Computed values

DFT-PBEsol predicts that La$_2$YGa$_3$N$_6$ in C2, No. 5 has a volume per atom of 14.5 Å³/atom. rev-vdW-DF2 predicts that Pd$_3$Au$_4$ in Immm, No. 71 has an electronic density of states near the Fermi level (within about 0.4 eV) of 0.759 states/eV per atom. DFT-r2SCAN gives Rh substituting for Pt in Pt3In2 in P63/mmc (1 in 24) an electronic density of states near the Fermi level (within about 0.4 eV) of 0.272 states/eV per atom. DFT-r2SCAN predicts that ordered Al$_{0.5}$Ga$_{0.5}$NbO$_4$ in P$\bar{1}$, No. 2 (remark: doubtful) has a harmonic mean of the directional hole effective masses of 2.147 mₑ.